* Na(110) (Im3̄m) deposited on KErS₂(0001) (R3̄m), fit 4: r2SCAN+rVV10 (remark: this method failed a lab check: work of separation) work of separation 0.379 J/m²
* XeF₄(100) (P2₁/c)/BN(0001) (P6₃/mmc) interface: r2SCAN+rVV10 with HSE06 band edges valence offset (film less substrate) -3.04 eV, conduction offset (film less substrate) -3.91 eV
* CuAl(112̄) (C2/m) deposited on Cu₂SnTe₃(010) (Imm2): r2SCAN+rVV10 work of separation 1.30 J/m², shortest distance across 2.46 Å, contact potential -0.174 eV
* InₓGa₁₋ₓAs (x = 0.0625)/In₀.₁₂₅Al₀.₀₆₂₅Ga₀.₈₁₂₅As₀.₇₅Sb₀.₂₅ heterojunction, pseudomorphic on GaAs(001): HSE06 + SOC electron barrier from the first layer into the second 0.0222 eV, hole barrier from the first layer into the second -0.388 eV, calculated first layer's gap 1.19 eV, calculated second layer's gap 0.825 eV
* InGaP₂(110) covered by HfSi₂: r2SCAN with HSE06 band edges (remark: this method failed a lab check: a barrier's change between two contacts on one III–V crystal; this method failed a lab check: a barrier's change between two nitrides or other such compounds on Si or Ge) electron barrier 0.444 eV, hole barrier 1.29 eV
* P-3m1 Ti2O(01-11) on F-43m CuCl(110): r2SCAN+rVV10 with HSE06 band edges (remark: this method failed a lab check: a barrier's change between two metals on one substrate) electron barrier 1.42 eV, hole barrier 0.947 eV
* Ti₄GeN₃ (P6₃/mmc): DFT (r2SCAN) formation energy -1.6 eV/atom
* CoPt(101) (P4/mmm) deposited on PbTe(111) (Fm3̄m): r2SCAN+rVV10 shortest distance across 2.65 Å, interface dipole 1.70 eV
* P-1 Ca2V2O7(001) on I-42d CuInS2(110): r2SCAN+rVV10 with HSE06 band edges valence offset (film less substrate) -3.17 eV, conduction offset (film less substrate) 0.151 eV
* Ag(111)/zircon-structured HfSiO₄(100): r2SCAN+rVV10 spacing 2.21 Å
* NbSe₂(0001) (P6₃/mmc) deposited on PbPo(111) (Fm3̄m): r2SCAN+rVV10 shortest distance across 3.03 Å, interface dipole 1.45 eV
* RbLuSe₂(101̄1) (R3̄m)/CuGaSe₂(110) (I4̄2d) interface: r2SCAN+rVV10 with HSE06 band edges valence offset (film less substrate) 0.580 eV, conduction offset (film less substrate) 1.87 eV
* BiCuS₂(001) (Pnma)/SmSF(001) (P4/nmm) interface: r2SCAN+rVV10 with HSE06 band edges (remark: 4f levels left out) valence offset (film less substrate) 1.25 eV, conduction offset (film less substrate) 0.412 eV
* La₂O₃(110) (Ia3̄) deposited on ZnGa₂O₄(110) (Fd3̄m): r2SCAN+rVV10 work of separation 1.36 J/m², shortest distance across 1.86 Å, interface dipole -2.18 eV
* ZrTiC (C2/m): DFT (r2SCAN) work of adhesion to sapphire(0001) by r2SCAN 1.80 J/m², energy of the interface with sapphire(0001) by r2SCAN 2.00 J/m², wetting ratio with sapphire(0001) by r2SCAN 0.47
* P4/nmm Ba2OTe(001) on Fd-3m Si(100), fit 3: r2SCAN+rVV10 with HSE06 band edges valence offset (film less substrate) -0.860 eV, conduction offset (film less substrate) 0.440 eV